We ran WC on TiAl3N4 in P-43m and found that its mean density of states in a window of roughly ±0.2 eV centred on EF is 0.468 states/eV per atom and its maximum site-projected spin moment is 0.107 μ_B.